Simulation summary

1. rhombohedral Ba2GaAl in R3m, neutral gallium vacancy defect, 28-atom supercell, elemental reference states: r2SCAN+rVV10 (remark: doubtful: it includes the strain energy of another functional's geometry) ΔEf 2.4 eV
2. tetragonal SmBi2O4Br in P4/mmm, neutral bromine vacancy defect, 32-atom supercell, elemental reference states: r²SCAN ΔEf 2.6 eV
3. Mg2Pt4AlSi3 in P-4m2, neutral Pt-on-Mg antisite, 40-atom cell, from the pure elements: r2SCAN+SOC (remark: doubtful: it includes the strain energy of another functional's geometry) ΔEf 0.9 eV
4. Hf4Ti2Al3C3 in C2/c, neutral C vacancy (site 1 of 2), 24-atom cell, from the pure elements: vdW-DF3-opt1 (remark: doubtful: it includes the strain energy of another functional's geometry) ΔEf 3.4 eV